Simulation summary

compound & symmetry & method & result \\
\hline
Sr3Sn2N2 & I4/mmm & r2SCAN & ε$_{2}$ at 3 eV excluding the intraband (Drude) term 8.5; ε$_{2}$ at 5 eV excluding the intraband (Drude) term 4.2 \\
ZnAu$_{2}$MgBa & No. 119 & r2SCAN & computed E$_{g}$ 0.00 eV \\
Dy$_{5}$C$_{2}$Br$_{9}$ & No. 14 & r2SCAN+rVV10 & Bader volume averaged over Dy sites 16.0 Å³; Bader volume averaged over C sites 14.8 Å³; Bader volume averaged over Br sites 37.1 Å³ \\
C12H9FN2O & Cc & r2SCAN+rVV10 & E$_{form}$ -0.16 eV atom⁻¹ \\